Computed values

Within r2SCAN+rVV10//rev-vdW-DF2, the conversion of surface-bound O2 to 2 O adatoms on the Rh(211) facet with an EtCp surface density of 1.7 per nm² (periodic surface cell of 1.78 square nanometres) (remark: not checked against measurements; it may split as it lands; the slab's lower magnetic state isn't used) is found to have a reaction energy for separately adsorbed reactants and products of -2.77 eV.
Within r2SCAN on HSE06 geometries, a complex of a H interstitial and an O vacancy in theta-Al2O3 (charge 0, spin 1/2, on the O site with 3 Al at a mean 1.79 Å, about Cs symmetry, nucleus: Al with 1 H at 1.72 Å and 5 O at 1.85 to 2.01 Å, 3.37 Å from the atom with the most spin) (remark: this charge is never the stable one; the sign means little, as η is near 1) is found to have a ²⁷Al quadrupolar coupling constant of 4.56 MHz.
HBr(ads) → Br(ads) + H(ads) on Mo3Si(110) (Si termination) with 7.4 Br nm⁻² preadsorbed (periodic surface cell of 1.35 square nanometres) was studied in optB88-vdW//rev-vdW-DF2 (remark: the same calculation in rev-vdW-DF2 missed its lab check on clean surfaces' barriers; the layer rearranges into a higher form than its reference, and a lower one may exist), where its barrier height from the adsorbed reactant to the transition state equals 1.14 eV, its transition-state energy relative to the separately adsorbed products equals 1.11 eV and its transition-state level on the energy profile, with the gas-phase reactant as zero equals 0.84 eV.
Within r2SCAN, a complex of a S substitutional on O and a Na substitutional on Zn in ZnO (charge +1, atom: Na with 5 O at 2.16 to 2.72 Å, 3 Zn at 2.61 to 2.79 Å and 1 S at 2.68 Å, part of the defect) is found to have a ground-state q_Bader(Na) of 0.84 e.
A Zn atom (bonded to 4 O; to 5 O without the defect; 3.66 Å from the defect) at an O vacancy (charge 0; the missing O was bonded to 3 Ga; nearest metals Ga at 1.6 Å, Ga at 1.6 Å, Ga at 2.9 Å, Zn at 3.7 Å and Ga at 3.7 Å) in amorphous Ga-Zn-O with Ga:Zn = 5:1 was studied in HSE06 on r2SCAN geometries (remark: such values missed their lab check; a learned potential made the glass; the sign means little, as η is near 1), where its ⁶⁷Zn NMR quadrupolar coupling parameter C_Q equals -21.2 MHz.
Within HSE06 on r2SCAN geometries, an O atom (bonded to 2 Ga and 1 Zn at 1.81 to 2.03 Å) in In-Ga-Zn oxide (amorphous, 1:4:1 metal atomic ratio) (pristine structure from quench run 3) (remark: such values missed their lab check; a learned potential made the glass) is found to have a ¹⁷O quadrupole coupling C_Q (eQV_zz/h) of 5.49 MHz.
Within RPBE//rev-vdW-DF2, the decomposition of SiH2I2* to SiH2I* + I* over Ni/Si-terminated NiSi(111) in the presence of coadsorbed PF3 (2.6 nm⁻²) (periodic surface cell of 1.16 square nanometres) (remark: the layer rearranges into a higher form than its reference, and a lower one may exist; any barrier to entering the layer is left out) is found to have a transition-state level on the energy profile, with the gas-phase reactant as zero of 1.31 eV.
Within PBEsol ΔSCF on r2SCAN+rVV10 geometries, a surface Si atom (bonded to H and 3 Si; 1.2 Å below the adsorbate-free surface's top heavy atom) beside reacted HF (split into F (on Si) and H (on Si)) on bare Si(111), with adatoms and rest atoms (2×2) (at a coverage of 0.65/nm²) (remark: the real surface's full reconstruction is left out; other products may be lower) is found to have a Si 2p3/2 BE (vs. E_vac of the adsorbate-free surface, one-point calibration to experiment) of 104.24 eV and a Si 2p3/2 relative binding energy (substrate line set to zero) of 0.02 eV.